Calculations on intermetallic Nb₂Fe₃Ga in P6₃/mmc with r2SCAN yield an interband ε2 (0.5 eV) of 109, an interband ε2 (0.75 eV) of 69, an interband ε2 (1 eV) of 44, an interband ε2 (1.25 eV) of 38, an interband ε2 (1.5 eV) of 35 and an interband ε2 (2 eV) of 26. Calculations on the lithium copper protactinium sulfide LiCuPa₂S₅ in Cmc2₁ with r2SCAN yield an electron density of states mass of 1.1 m_e, an effective density of conduction states at 300 K of 2.7e+19 per cm³, a distance to the next conduction band of its spin of 0.02 eV, a hole mass of 8.5 m_e, a hole density of states mass of 5.0 m_e and an effective density of valence states at 300 K of 2.8e+20 per cm³. Calculations on Al1 As1 Ge1 Sr2 in P2₁/m with r2SCAN+rVV10 yield a bulk over shear modulus of 1.75, a longitudinal sound speed of 4.05 km/s, a transverse sound speed of 2.31 km/s, a mean sound speed of 2.56 km/s, a Debye temperature of 248 K and a minimum lattice thermal conductivity of 0.51 W/(m K). With r2SCAN, we obtain for intermetallic SrRh₂Ga₂ in Fddd a shear modulus of 33.5 GPa, a Young's modulus of 88.9 GPa, a Poisson ratio of 0.33, a density of 7.06 g/cm³, a hydrostatic bulk modulus of 82.0 GPa and a universal anisotropy index of 0.45.